Relaxed structures from a DFT study of Si on Ga's site at the perfect screw dislocation in GaAs (F-43m)

They can include metastable forms and reference structures, such as a clean host or a free molecule. Learned potentials proposed many of the starting structures, and made any amorphous part.

The defect in the dipole's cell (As288Ga287Si, net moment 1 μB), relaxed in r2SCAN:
576
Lattice="21.2493 -19.6576 2.0034 20.655 19.6576 -2.0062 0 0 16.0337" pbc="T T T"
Ga 30.108 10.234 -0.967
Ga 13.838 6.893 -0.678
As 13.841 9.346 -0.747
As 27.774 9.473 -0.748
Ga 16.155 10.179 -0.596
Ga 23.126 10.257 -0.563
As 16.154 12.633 -0.558
Ga 25.431 13.557 -0.587
As 18.51 6.125 -0.504
As 25.47 6.172 -0.55
Ga 20.819 6.967 -0.486
As 20.812 9.42 -0.526
As 23.117 12.714 -0.501
Ga 18.462 13.475 -0.47
Ga 18.537 3.674 -0.363
As 18.439 15.927 -0.319
Ga 20.737 16.781 -0.29
Ga 40.73 0.397 0.032
As 20.657 19.23 -0.021
Ga 5.79 0.482 0.116
Ga 29.966 0.593 0.224
Ga 14.124 -2.954 0.382
As 5.688 2.922 0.387
Ga 35.976 3.603 0.441
Ga 28.002 -2.844 0.488
As 33.665 2.732 0.615
Ga 8.003 3.697 0.62
As 11.855 -3.882 0.694
As 8.009 6.163 0.732
As 30.402 -6.949 0.827
Ga 11.813 -6.297 0.775
Ga 31.286 6.942 0.911
As 10.334 9.406 0.979
As 31.288 9.403 0.986
As 9.461 -6.968 1.123
Ga 10.328 6.945 1.06
Ga 32.72 -6.17 1.179
As 32.716 -3.704 1.239
As 28.929 6.239 1.218
Ga 12.664 10.183 1.21
As 12.726 2.786 1.328
Ga 28.989 3.814 1.291
Ga 26.617 10.28 1.301
As 15.016 6.093 1.372
As 17.324 9.38 1.426
As 24.299 9.449 1.426
As 26.617 12.741 1.37
Ga 14.978 13.456 1.43
Ga 7.042 -2.768 1.532
Ga 15.029 3.636 1.518
As 21.99 6.158 1.528
Ga 17.33 6.925 1.475
Ga 24.303 6.993 1.456
Ga 19.636 10.218 1.478
As 19.625 12.672 1.53
Ga 21.935 13.512 1.527
As 4.741 -3.641 1.59
Ga 35.035 -2.927 1.578
As 26.66 2.85 1.591
As 10.713 -0.567 1.661
As 19.708 2.852 1.68
Ga 22.005 3.706 1.668
As 21.9 15.965 1.686
As 34.884 -0.49 1.927
Ga 12.947 0.371 1.917
Si 26.62 0.444 1.877
As 17.506 -0.453 2.023
As 24.4 -0.372 1.963
Ga 2.279 0.436 2.01
Ga 19.796 0.407 1.969
Ga 37.206 0.364 2.013
As 6.958 -0.333 2.099
As 20.005 -16.81 2.301
Ga 22.307 -15.957 2.312
As 22.21 -3.674 2.282
Ga 17.571 -2.904 2.273
Ga 24.526 -2.852 2.322
As 22.282 -13.502 2.447
As 19.929 -6.982 2.441
Ga 22.242 -6.138 2.442
As 15.271 -3.753 2.403
As 37.159 2.806 2.398
Ga 4.532 3.73 2.409
Ga 17.625 -12.746 2.496
Ga 24.593 -12.666 2.518
As 17.622 -10.285 2.545
As 24.59 -10.208 2.545
Ga 19.936 -9.442 2.493
Ga 15.28 -6.208 2.54
As 15.308 -13.586 2.597
As 26.907 -6.913 2.598
As 29.27 -3.639 2.582
Ga 10.613 -2.913 2.614
Ga 26.903 -9.368 2.676
Ga 30.103 0.614 2.747
As 9.175 3.014 2.721
Ga 12.965 -9.483 2.763
As 12.969 -7.031 2.775
Ga 29.236 -6.104 2.774
Ga 32.487 3.64 2.757
As 32.479 6.103 2.844
Ga 30.114 10.241 3.044
Ga 9.076 0.609 3.069
As 11.521 6.112 3.133
As 33.915 -7.024 3.2
Ga 8.29 -6.101 3.193
Ga 31.586 -2.873 3.248
As 30.144 2.996 3.248
Ga 11.523 3.645 3.227
Ga 13.84 6.922 3.333
Ga 27.789 6.998 3.285
As 13.831 9.382 3.264
As 27.785 9.455 3.274
As 8.316 -3.63 3.365
As 25.477 6.162 3.442
Ga 16.151 10.195 3.412
Ga 23.122 10.25 3.445
As 16.142 12.649 3.449
Ga 25.427 13.549 3.413
As 18.502 6.114 3.503
Ga 20.813 6.959 3.522
As 20.808 9.413 3.48
As 23.114 12.705 3.503
Ga 18.453 13.486 3.54
As 36.212 -3.75 3.575
As 16.217 2.811 3.582
Ga 18.526 3.66 3.648
Ga 25.483 3.706 3.596
Ga 38.513 -2.906 3.7
Ga 3.543 -2.834 3.653
As 23.177 2.89 3.692
As 18.422 15.94 3.69
Ga 20.724 16.789 3.722
As 27.914 -0.276 3.779
As 38.44 -0.456 3.961
As 3.386 -0.395 3.996
As 20.984 -0.424 3.982
Ga 16.265 0.373 3.965
Ga 40.734 0.398 4.011
Ga 23.262 0.45 3.978
As 20.633 19.238 4
As 13.938 -0.482 4.068
Ga 33.802 0.319 4.064
Ga 5.653 0.439 4.079
As 31.57 -0.618 4.185
As 23.479 -16.773 4.292
Ga 18.816 -16.005 4.335
As 18.742 -3.726 4.29
Ga 21.042 -2.873 4.261
Ga 18.764 -6.181 4.439
As 25.699 -3.639 4.389
Ga 14.079 -2.927 4.388
Ga 28.001 -2.775 4.414
As 5.709 2.908 4.396
As 18.797 -13.547 4.479
As 25.761 -13.474 4.528
Ga 21.11 -12.701 4.46
As 21.104 -10.242 4.499
Ga 23.419 -9.401 4.533
As 16.455 -7.021 4.529
As 23.413 -6.94 4.472
Ga 35.963 3.613 4.469
Ga 14.147 -12.764 4.649
Ga 16.458 -9.477 4.567
Ga 25.731 -6.106 4.56
Ga 28.075 -12.651 4.697
As 14.147 -10.311 4.716
As 28.078 -10.198 4.702
As 11.746 -3.664 4.679
As 33.66 2.755 4.659
Ga 7.996 3.835 4.679
As 30.415 -6.955 4.842
Ga 11.76 -6.15 4.775
As 7.987 6.258 4.755
Ga 30.403 -9.411 4.931
Ga 31.29 6.932 4.918
As 10.338 9.421 4.988
As 31.29 9.395 4.99
As 9.452 -6.951 5.139
Ga 10.333 6.963 5.066
Ga 32.762 -6.247 5.193
As 32.777 -3.831 5.246
As 28.971 6.146 5.243
Ga 12.664 10.197 5.245
Ga 26.607 10.285 5.301
As 12.719 2.736 5.366
Ga 28.986 3.674 5.37
As 15.011 6.075 5.375
As 17.323 9.376 5.428
As 24.297 9.436 5.428
As 26.602 12.737 5.377
Ga 7.06 -2.81 5.505
Ga 15.026 3.611 5.533
As 21.987 6.155 5.532
Ga 17.325 6.919 5.482
Ga 24.303 6.977 5.458
Ga 19.636 10.218 5.483
As 19.629 12.674 5.531
Ga 14.978 13.455 5.453
Ga 21.941 13.518 5.53
As 4.747 -3.656 5.589
Ga 35.052 -2.939 5.594
As 26.657 2.921 5.605
Ga 9.04 0.557 5.675
As 19.709 2.85 5.683
Ga 22.007 3.705 5.677
As 21.911 15.973 5.685
Ga 26.751 0.484 5.848
Ga 19.794 0.402 5.936
As 17.509 -0.461 5.963
As 35.074 -0.496 5.967
As 6.832 -0.389 6.028
As 24.45 -0.384 5.986
Ga 37.327 0.362 6.024
Ga 12.85 0.33 6.131
Ga 2.273 0.438 6.054
As 20.001 -16.811 6.303
Ga 22.304 -15.962 6.314
As 22.211 -3.684 6.299
Ga 17.563 -2.908 6.266
Ga 24.514 -2.83 6.341
As 15.265 -3.761 6.382
As 37.184 2.804 6.401
Ga 4.528 3.73 6.39
As 22.285 -13.506 6.452
Ga 17.623 -12.742 6.509
Ga 24.596 -12.663 6.526
Ga 19.934 -9.442 6.504
As 19.928 -6.984 6.454
Ga 15.278 -6.215 6.534
Ga 22.239 -6.142 6.455
As 15.309 -13.58 6.618
As 17.621 -10.282 6.559
As 24.591 -10.206 6.552
As 26.908 -6.92 6.603
As 29.24 -3.615 6.57
Ga 12.963 -9.484 6.737
Ga 26.91 -9.38 6.677
As 12.961 -7.029 6.722
As 9.17 2.871 6.653
Ga 29.227 -6.08 6.765
Ga 10.61 -3.015 6.826
Ga 32.433 3.618 6.803
As 32.462 6.092 6.862
Ga 30.109 10.233 7.048
As 10.697 -0.589 7.083
As 31.677 -0.518 7.077
As 11.506 6.107 7.135
Ga 8.269 -6.11 7.211
Ga 31.584 -2.931 7.165
Ga 11.478 3.644 7.202
As 33.91 -7.009 7.258
Ga 13.838 6.894 7.336
Ga 27.781 7.015 7.252
As 13.842 9.348 7.265
As 27.779 9.463 7.263
As 8.273 -3.652 7.404
As 30.128 2.84 7.365
Ga 16.155 10.181 7.419
Ga 23.127 10.255 7.447
Ga 25.431 13.558 7.425
As 18.511 6.123 7.509
As 25.471 6.178 7.457
Ga 20.821 6.966 7.529
As 20.812 9.42 7.487
As 16.154 12.635 7.456
As 23.118 12.713 7.51
Ga 18.462 13.477 7.546
As 36.209 -3.753 7.604
As 16.24 2.815 7.596
Ga 25.487 3.726 7.614
Ga 38.507 -2.906 7.724
Ga 3.559 -2.825 7.653
As 23.179 2.889 7.695
Ga 18.537 3.672 7.653
As 18.439 15.93 7.694
Ga 20.738 16.783 7.726
Ga 23.23 0.44 7.939
As 38.438 -0.459 8.019
As 3.484 -0.382 8.007
As 20.936 -0.42 7.984
As 27.807 -0.382 7.959
Ga 33.787 0.309 7.979
Ga 16.431 0.38 7.962
Ga 40.72 0.398 8.044
As 20.657 19.232 7.99
As 14.19 -0.504 8.052
Ga 5.787 0.483 8.131
As 23.472 -16.768 8.302
Ga 18.826 -15.997 8.344
As 18.723 -3.721 8.295
Ga 21.024 -2.87 8.262
Ga 18.751 -6.178 8.446
As 25.701 -3.657 8.398
Ga 14.123 -2.954 8.396
Ga 30.017 0.526 8.446
As 5.687 2.923 8.402
As 18.805 -13.542 8.485
As 25.764 -13.471 8.539
Ga 21.115 -12.701 8.465
As 21.107 -10.245 8.506
Ga 23.42 -9.405 8.542
As 16.44 -7.016 8.538
As 23.411 -6.95 8.481
Ga 28.014 -2.804 8.471
Ga 35.98 3.613 8.463
Ga 16.446 -9.474 8.576
Ga 25.725 -6.111 8.566
Ga 8.002 3.698 8.636
Ga 14.129 -12.753 8.661
Ga 28.071 -12.628 8.74
As 14.125 -10.288 8.725
As 28.077 -10.178 8.727
As 11.855 -3.882 8.71
As 33.682 2.743 8.653
As 8.008 6.164 8.747
As 30.406 -6.93 8.844
Ga 11.813 -6.297 8.791
Ga 30.408 -9.397 8.94
Ga 31.292 6.955 8.926
As 10.334 9.409 8.994
As 31.294 9.414 9.003
As 9.462 -6.969 9.138
Ga 10.327 6.947 9.076
Ga 32.72 -6.141 9.216
As 28.943 6.26 9.239
Ga 12.668 10.173 9.225
As 32.708 -3.667 9.297
As 12.727 2.785 9.344
Ga 28.962 3.838 9.314
Ga 26.618 10.283 9.308
As 15.018 6.09 9.385
As 17.326 9.377 9.44
As 24.299 9.455 9.438
As 26.618 12.744 9.381
Ga 7.042 -2.768 9.546
Ga 15.03 3.633 9.533
As 21.991 6.157 9.54
Ga 17.332 6.923 9.49
Ga 24.302 7.001 9.465
Ga 19.638 10.217 9.492
As 19.628 12.671 9.543
Ga 14.985 13.446 9.45
Ga 21.938 13.51 9.541
As 4.741 -3.64 9.603
Ga 35.036 -2.929 9.612
As 26.67 2.908 9.603
As 10.715 -0.567 9.677
As 19.708 2.851 9.693
Ga 22.008 3.704 9.678
As 21.903 15.963 9.7
Ga 12.95 0.371 9.932
Ga 26.605 0.44 9.905
As 17.501 -0.454 10.034
As 34.939 -0.486 9.983
As 24.338 -0.398 9.992
Ga 2.279 0.437 10.024
Ga 19.79 0.405 9.976
Ga 37.243 0.373 10.048
As 6.958 -0.333 10.113
As 20.005 -16.809 10.314
Ga 22.307 -15.955 10.327
As 22.195 -3.694 10.298
Ga 17.569 -2.904 10.287
Ga 24.495 -2.839 10.332
As 15.27 -3.752 10.418
As 37.176 2.816 10.415
Ga 4.532 3.73 10.425
As 22.283 -13.5 10.463
Ga 17.627 -12.743 10.513
Ga 24.594 -12.663 10.534
Ga 19.933 -9.446 10.509
As 19.922 -6.989 10.457
Ga 22.231 -6.147 10.458
As 15.313 -13.58 10.616
As 17.621 -10.284 10.562
As 24.593 -10.204 10.562
As 26.911 -6.902 10.616
Ga 15.28 -6.206 10.555
As 29.266 -3.614 10.614
Ga 10.614 -2.913 10.629
Ga 26.906 -9.359 10.692
As 9.175 3.013 10.737
Ga 12.968 -9.476 10.779
As 12.97 -7.026 10.792
Ga 29.241 -6.085 10.79
Ga 32.488 3.649 10.769
As 32.478 6.112 10.863
Ga 29.99 0.639 10.994
Ga 9.076 0.608 11.084
As 11.522 6.11 11.148
Ga 30.115 10.252 11.058
As 33.924 -7.036 11.213
Ga 8.291 -6.098 11.207
Ga 11.523 3.643 11.242
As 30.13 3.043 11.29
Ga 13.843 6.913 11.348
Ga 27.779 7.026 11.289
As 13.836 9.371 11.277
As 27.783 9.477 11.288
As 8.317 -3.628 11.38
Ga 31.574 -2.902 11.35
Ga 16.155 10.186 11.428
Ga 25.428 13.549 11.427
As 18.504 6.113 11.519
As 25.467 6.193 11.464
Ga 20.815 6.96 11.534
As 20.809 9.414 11.496
Ga 23.124 10.249 11.462
As 16.15 12.64 11.466
As 23.116 12.705 11.52
As 36.227 -3.76 11.593
As 16.217 2.811 11.599
Ga 25.48 3.741 11.575
Ga 18.46 13.48 11.557
Ga 38.526 -2.909 11.72
Ga 3.546 -2.834 11.668
As 23.179 2.893 11.7
Ga 18.526 3.658 11.662
As 18.433 15.934 11.708
Ga 20.732 16.787 11.739
As 27.881 -0.331 11.923
As 38.469 -0.458 11.988
As 3.386 -0.395 12.01
As 20.949 -0.425 12.004
Ga 16.268 0.374 11.982
Ga 23.217 0.445 11.962
Ga 40.756 0.399 12.033
As 20.645 19.235 12.022
As 13.941 -0.481 12.085
Ga 5.653 0.438 12.094
Ga 33.9 0.364 12.096
As 23.479 -16.772 12.307
As 18.735 -3.728 12.306
Ga 21.032 -2.875 12.271
As 31.655 -0.562 12.329
Ga 18.829 -15.999 12.353
As 25.69 -3.641 12.397
Ga 14.08 -2.925 12.405
As 5.709 2.907 12.412
As 18.803 -13.542 12.496
As 25.761 -13.474 12.544
Ga 21.114 -12.699 12.477
As 21.105 -10.242 12.515
Ga 23.419 -9.402 12.549
As 16.453 -7.021 12.546
As 23.409 -6.944 12.487
Ga 18.76 -6.182 12.455
Ga 27.992 -2.768 12.456
Ga 35.99 3.631 12.482
Ga 16.459 -9.476 12.583
Ga 25.723 -6.101 12.574
Ga 14.149 -12.759 12.664
Ga 28.074 -12.653 12.713
As 14.147 -10.307 12.733
As 28.076 -10.2 12.718
As 11.747 -3.66 12.696
As 33.685 2.785 12.669
Ga 7.996 3.833 12.695
Ga 11.762 -6.145 12.792
As 7.987 6.255 12.771
Ga 30.401 -9.414 12.948
As 30.409 -6.956 12.862
Ga 31.286 6.947 12.929
As 10.338 9.414 13.003
As 31.29 9.407 13.007
Ga 10.332 6.957 13.082
As 9.453 -6.943 13.156
Ga 32.765 -6.293 13.207
As 32.804 -3.877 13.274
As 28.954 6.197 13.257
Ga 12.669 10.176 13.259
Ga 26.604 10.292 13.319
As 12.72 2.736 13.383
Ga 28.951 3.744 13.356
As 15.012 6.073 13.394
As 17.324 9.374 13.447
As 26.601 12.743 13.396
Ga 7.061 -2.81 13.521
As 21.984 6.161 13.55
Ga 17.327 6.916 13.499
Ga 24.299 6.986 13.481
As 24.295 9.444 13.453
Ga 19.638 10.216 13.5
Ga 14.985 13.442 13.468
Ga 21.944 13.516 13.549
As 4.748 -3.656 13.604
Ga 35.076 -2.959 13.611
As 26.639 2.937 13.597
Ga 15.027 3.61 13.551
As 19.632 12.671 13.55
Ga 9.04 0.556 13.69
As 19.707 2.852 13.7
Ga 22.004 3.712 13.675
As 21.914 15.971 13.704
Ga 26.676 0.501 13.864
As 17.504 -0.459 13.989
As 35.127 -0.511 13.977
As 6.832 -0.389 14.045
As 24.401 -0.387 13.983
Ga 19.785 0.404 13.961
Ga 37.373 0.371 14.049
Ga 12.852 0.331 14.148
Ga 2.281 0.436 14.073
As 20.01 -16.81 14.321
Ga 22.31 -15.962 14.332
As 22.202 -3.686 14.312
Ga 17.563 -2.908 14.284
Ga 24.502 -2.832 14.341
As 15.264 -3.759 14.401
As 37.195 2.808 14.417
Ga 4.53 3.728 14.408
As 22.287 -13.506 14.47
Ga 17.631 -12.736 14.525
Ga 24.597 -12.665 14.543
Ga 19.936 -9.441 14.521
As 19.925 -6.984 14.47
Ga 22.236 -6.143 14.468
As 15.317 -13.568 14.635
As 17.623 -10.278 14.576
As 24.589 -10.209 14.569
As 26.899 -6.93 14.616
Ga 15.279 -6.213 14.552
As 29.216 -3.635 14.599
Ga 26.907 -9.388 14.694
As 12.962 -7.025 14.739
As 9.17 2.87 14.67
Ga 12.964 -9.479 14.754
Ga 29.215 -6.102 14.793
Ga 10.611 -3.014 14.844
Ga 32.448 3.64 14.798
As 31.632 -0.591 14.915
As 32.459 6.104 14.872
As 10.697 -0.589 15.1
Ga 8.27 -6.107 15.229
Ga 31.567 -3.021 15.161
Ga 11.478 3.643 15.219
As 11.507 6.105 15.152
As 33.92 -7.035 15.269
As 30.115 2.894 15.315
Ga 27.771 7.03 15.273
As 8.273 -3.65 15.422
As 36.222 -3.765 15.621
As 16.241 2.817 15.616
Ga 25.471 3.713 15.601
Ga 38.518 -2.912 15.739
Ga 3.562 -2.827 15.671
As 23.165 2.9 15.707
Ga 33.792 0.318 15.904
Ga 23.227 0.458 15.932
As 38.451 -0.466 16.045
As 3.487 -0.384 16.028
As 20.942 -0.418 16.014
As 27.725 -0.389 15.995
Ga 16.429 0.382 15.986
As 14.189 -0.503 16.073
As 23.474 -16.77 16.322
As 18.726 -3.719 16.314
Ga 21.027 -2.868 16.278
Ga 18.837 -15.994 16.362
As 25.689 -3.669 16.402
As 18.808 -13.54 16.503
Ga 21.117 -12.7 16.483
As 21.106 -10.244 16.523
As 23.407 -6.952 16.496
Ga 18.754 -6.176 16.464
As 25.763 -13.474 16.557
Ga 16.448 -9.472 16.594
Ga 23.418 -9.408 16.559
As 16.442 -7.014 16.556
Ga 25.721 -6.126 16.583
Ga 14.132 -12.748 16.677
As 14.126 -10.284 16.742
As 28.075 -10.185 16.744
Ga 28.07 -12.634 16.758
Ga 30.407 -9.411 16.957
